At the r2SCAN+rVV10 level, Cd-doped wurtzite ZnS with Cd on 50% of cation sites (no applied stress, one quasirandom Zn$_{24}$Cd$_{24}$S$_{48}$ supercell, single-domain homogeneous reversal by way of the h-BN-type structure) (remark: not checked against measurements) shows a ferroelectric switching barrier of 254.9 meV per formula unit, a ΔE between final and initial polarization states, E$_{final}$ − E$_{initial}$, with dopants kept on their original sites of 0.3 meV per formula unit and a c-axis spontaneous polarization, half the polarization change on switching of 58.2 μC/cm2.

At the harmonic transition-state theory on r2SCAN+rVV10//rev-vdW-DF2 level, the reaction AlH3(N(CH3)3)* → AlH2(N(CH3)3)* + H* on Rh(111) precovered with 2.5 Me-amd per nm² (1.57 nm² cell, Me-amd: N,N'-dimethylacetamidinate) (remark: the same calculation in rev-vdW-DF2 missed its lab check on clean surfaces' barriers; the slab's lower magnetic state isn't used; may be too fast, as any rise to the separated fragments isn't counted) shows a log10 γ (reaction probability per gas-phase collision with the surface, no blocking by the layer, 300 °C) of 0.0.

According to RPBE on r2SCAN geometries, Cu on Al's site in PtAl2 [Fm-3m] (rich limits set by the pure elements or spontaneous vacancies, ignoring other compounds) (remark: not checked against measurements) has a defect formation energy of dissolved Cu, Pt-rich chemical potentials, bulk Cu reference of -0.07 eV and a defect formation energy of dissolved Cu, Al-rich chemical potentials, bulk Cu reference of 1.25 eV.

According to LAK on r2SCAN geometries, a Zn atom (bonded to 4 O; 2.46 Å from the defect) at an O vacancy holding one H (charge -1; as H on metal; the missing O was bonded to 1 Ga and 2 Zn; nearest metals Zn at 1.4 Å, Ga at 1.8 Å, Zn at 2.0 Å, Zn at 3.4 Å and In at 3.6 Å) in amorphous InGaZnO_x (In/Ga/Zn molar ratio 1/1/4) (remark: such values missed their lab check; a learned potential made the glass; it may ionize in a larger cell; metals trap two of the electrons, and in HSE06 such forms are almost never as stable as charge +1) has a ⁶⁷Zn quadrupolar coupling constant C_Q of -14.7 MHz.

According to HSE06 on r2SCAN geometries, an O atom (bonded to 4 In; 2.75 Å from the defect) at an O vacancy (charge +2; the missing O was bonded to 4 In; nearest metals In at 2.2 Å, In at 2.4 Å, In at 2.7 Å, In at 2.8 Å and In at 3.5 Å) in amorphous In-Ga-Zn oxide (In:Ga:Zn = 10:1:1) (remark: such values missed their lab check; a learned potential made the glass) has a ¹⁷O quadrupole coupling constant (C_Q) of -1.20 MHz.

According to HSE06, oxygen interstitial close to the amorphous Al$_{2}$O$_{3}$/amorphous InGa$_{3}$Zn$_{2}$O$_{8}$ interface (2.2 Å into the amorphous InGa3Zn2O8 from interface 1, bonded to 1 Al + 1 In + 1 Zn at charge +2, bonded to 2 Al + 1 Ga + 1 Zn at charge -2, Fermi level at the VBM of amorphous InGa3Zn2O8, against O2 molecules) (remark: one site in one model; the defect moves or rebonds away from this site; not checked against measurements) has an E$_{form}$(q = +1) of -0.67 eV.

At the HSE06 level, a C substitutional on B complexed with a Mg substitutional on B in h-boron nitride (at the measured lattice, charge +1, spin 1/2, about C1 symmetry, nucleus: Mg with 4 N at 1.94 to 2.14 Å, part of the defect, 1.97 Å from the atom with the most spin) (remark: the isotropic part lacks core polarization) shows a principal value of A(²⁵Mg) with the lowest magnitude of 7.03 MHz, a magnesium-25 hyperfine interaction along the principal axis of second-strongest coupling of 9.07 MHz and a ²⁵Mg HFC principal component A$_{ii}$ (largest in magnitude) of 9.53 MHz.

At the r2SCAN with half a core hole level, an O atom (neighbours Ga at 1.91 Å (which has 4 O), In at 2.18 Å (5 O), In at 2.22 Å (6 O), In at 2.23 Å (6 O)) in underdense amorphous InGaZnO$_{4}$ of density 5.24 g/cm³ (undefected host, quenched structure no. 8, broadening width 1 eV, energies corrected to reproduce the experimental peak in ZnO) (remark: such values missed their lab check; a learned potential made the glass) shows a photon energy at which the O K-edge absorption cross section first reaches 0.25 Mb of 532.00 eV, an O K-edge XAS centroid (528–548 eV) of 538.64 eV, an O K-edge XANES peak energy (peak 1 of 2) of 534.4 eV and an energy of the 2nd of 2 maxima in the oxygen K-edge X-ray absorption spectrum of 538.8 eV.